First-principles data

pristine Si(100) in the p(2×2) asymmetric-dimer structure, one impact of a neutral 25 eV Ar atom, incident along the normal, on a line that passes 1.31 Å from Si 0.7 Å below the top and 0.90 Å from Si 1.4 Å below the top, slab at 0 K, at the moment of the greatest force on the projectile by RPBE on r²SCAN geometries (remark: not checked against measurements; one trajectory, not a mean) => potential energy U, with U = 0 for the slab at rest and the projectile infinitely far away 10.91 eV
clean W(100), one impact of a neutral 25 eV He atom, incident along the normal, on a line that passes 1.27 Å from W at the top and 1.01 Å from W 1.5 Å below the top, slab at 0 K, at the moment of the greatest force on the projectile by PBEsol on r²SCAN geometries (remark: not checked against measurements; one trajectory, not a mean) => potential energy U, with U = 0 for the slab at rest and the projectile infinitely far away 23.27 eV